Task: estimate the RPBE result for a vanadium-on-Al substitution in CuAl₂ in I4/mcm (remark: it's magnetic in only some functionals).
Answer: on-site magnetic moment of the V point defect, component along the net moment of the supercell 1.90 Bohr magnetons